| compound | space group | case | theory | remark | result |
|---|---|---|---|---|---|
| WMo3Se6Te2 | Pm | neutral vacant Se site (site 4 of 6), supercell size: 24 atoms, reference: pure elements | hybrid DFT (HSE06) | doubtful: it includes the strain energy of another functional's geometry | formation energy 3.4 eV |
| Cr2NiB2 | P4/mbm | neutral antisite Cr on the Ni sublattice, supercell size: 40 atoms, reference: pure elements | DFT (LDA) | doubtful: it includes the strain energy of another functional's geometry | formation energy -0.3 eV |
| Hf3Cu4Si2 | P-62m | - | DFT (LDA) | - | density of states within about 0.2 eV of the Fermi level 0.335 states/eV per atom |
| FeIrGa | P-62m | neutral antisite Ir on the Ga sublattice, supercell size: 27 atoms, reference: pure elements | SCAN+rVV10 | doubtful: it includes the strain energy of another functional's geometry | formation energy 1.0 eV |
| BiMnSe3 | P21/m | - | DFT (PBEsol) | - | formation energy -0.3 eV/atom |
| RuRh2Co2Al5 | P2/m | - | DFT (PBEsol) | - | formation energy -0.8 eV/atom |
| Sr2Au4InGa3 | P-4m2 | neutral Au self-interstitial, supercell size: 30 atoms, reference: pure elements | r²SCAN+SOC | doubtful: it includes the strain energy of another functional's geometry | formation energy 0.8 eV |
| VMo8 | I4/mmm | - | DFT (r2SCAN) | - | density of states within about 0.2 eV of the Fermi level 0.518 states/eV per atom |
| SnHgSe2 | R3m | sheet, N = 2 layers | r²SCAN+D3(BJ) | - | cleavage energy 0.4 J/m2 |
| A15 Ti3Pt | - | - | DFT (PBEsol) | - | density of states within about 0.4 eV of the Fermi level 1.209 states/eV per atom |
| Sc2AsTe | P6_3/mmc | - | DFT (r2SCAN) | - | lattice constant a 3.976 Å; lattice constant c 13.35 Å |
| WMoSiGe3 | Cm | - | MACE-MPA-0 (machine-learned potential) | - | bulk modulus 180 GPa |
| SnSeTe | C2/m | - | v2-sregTM | - | density of states within about 0.2 eV of the Fermi level 0.382 states/eV per atom |
| Au3CuIn | Pmmn | - | DFT (PBEsol) | - | volume 18 Å³/atom |
| (010)-oriented Ba2GeBi2 surface | C2/m | film thickness 6.9 Å | DFT (PBEsol) | - | ionization potential 3.1 eV |
| Ba5CaAs6 | Amm2 | - | DFT (PBEsol) | - | formation energy -1.1 eV/atom |
| Sr2Pt3AuAs4 | P-4m2 | - | OFR2 | - | density of states within about 0.4 eV of the Fermi level 0.393 states/eV per atom |
| WAlGe | I4mm | - | DFT (PBEsol) | - | density of states within about 0.4 eV of the Fermi level 0.457 states/eV per atom; energy of mixing from WGe2 and WAl2 in the I4/mmm structure -95.50 meV/atom |
| Ag5Zn2Ga4 | C2/m | (110) surface, 9.0 Å film | hybrid DFT (HSE06) | - | calculated band gap 0.0 eV |
| (010)-oriented ZnSnAsSb surface | Cc | film thickness 12.9 Å | r²SCAN+SOC | doubtful: it includes the strain energy of another functional's geometry | surface energy 0.6 J/m2 |
| (11-20)-oriented Cd2Hg2STe3 surface | R3m | film thickness 11.2 Å | DFT (LDA) | - | ionization potential 5.4 eV |
| delafossite CuGaO2 | R-3m | Mo substituting for Cu, doped with 14.3% molybdenum | r²SCAN+rVV10 | doubtful: the result may have an error that comes from the set-up or the analysis | largest spin moment on one atom 2.389 μB |
| La2TiIr4Ge3 | C222 | Cu substituting for Ir (site 1 of 3), 1 out of 12 | MACE-MPA-0 (machine-learned potential) | - | substitution energy 1.0 eV |
| BeAg2SiTeSe3 | P1 | - | DFT (r2SCAN) | - | volume 24 Å³/atom |